## tetragonal Ni2PtPdW2 (space group P4mm, tetragonal)
WC results
remark: doubtful: it includes the strain energy of another functional's geometry
enthalpy of formation: -0.04 eV/atom

## rhombohedral RhKF6 (space group R-3, rhombohedral)
BEEF-vdW results
enthalpy of formation: -1.98 eV/atom